Computed values

Task: estimate the DFT (r2SCAN) result for Sc5InSi2 (I4/mcm, no. 140).
Answer: volume 21 Å3/atom

Q: What does r2SCAN+U give for PrUO4 (R-3m)?
A: The volume is 14 Å3/atom.

Task: estimate the DFT (r2SCAN) result for NaRu(CO3)2 (R-3).
Answer: volume 10 Å3/atom

Task: estimate the DFT (r2SCAN) result for CrAlB (Cmcm, no. 63).
Answer: volume 10 Å3/atom

Q: What does DFT (r2SCAN) give for Sc2Mn2C3 (C2/m, no. 12)?
A: The volume is 12 Å3/atom.

Task: estimate the DFT (r2SCAN) result for Ba2Pd3Ge5 (Ibam, no. 72).
Answer: volume 21 Å3/atom

Task: estimate the DFT (r2SCAN) result for ScZrIrPt (F-43m).
Answer: volume 18 Å3/atom

Q: What does r2SCAN+rVV10 give for Y4BiAsTe2 (P2/m)?
A: The volume is 28 Å3/atom.

Task: estimate the DFT (r2SCAN) result for Na2PaTiS4 (P2/m, no. 10).
Answer: volume 21 Å3/atom

Q: What does DFT (r2SCAN) give for HfGe (Cmcm, no. 63)?
A: The volume is 18 Å3/atom.

Task: estimate the DFT (r2SCAN) result for Ni3MnSe6 (R3).
Answer: volume 18 Å3/atom

Q: What does DFT (r2SCAN) give for LaNi6Sn6 (Immm, no. 71)?
A: The volume is 17 Å3/atom.